Calculated properties

At the MACE-MPA-0 (machine-learned potential) level, Ti3RhMnCo [I4/mmm, tetragonal] shows a G_VRH of 64.72 GPa, a VRH-averaged elastic modulus E of 172.1 GPa, an ω_max(Γ) of the simulation cell of 297.3 1/cm, a mixing energy relative to Ti3RhCo2 and Ti3RhMn2 in the P4/mmm structure of -22.97 meV atom⁻¹, a Poisson's ratio (Voigt–Reuss–Hill average) of 0.330 and a v_L (polycrystal) of 5.914 km/s.
According to MACE-MPA-0 (machine-learned potential), SrCaAgSb [F-43m, cubic] has a G_VRH of 15.61 GPa, a VRH-averaged elastic modulus E of 40.52 GPa, a C11 of 59.59 GPa, a C12 of 20.20 GPa, a C44 of 13.36 GPa and a Poisson's ratio (Voigt–Reuss–Hill average) of 0.297.